Ga substituting for Si (site 10 of 10) in SnSi10C [Pm] (1 in 40) was studied in AM05 (remark: doubtful: it includes the strain energy of another functional's geometry), where its substitutional energy equals 0.5 eV. the Y2AuZn (1 1 0) surface [#225] (d_slab = 5.0 Å) was studied in PBEsol, where its calculated E_gap equals 0.0 eV.